First-principles data

At the ωB97M-V/SMD//B3LYP-D4 with no outer waters level, the [Zn(NH3)6]²⁺ complex in water (octahedral, singlet) shows a Wiberg bond order from Zn to ammonia of 0.12.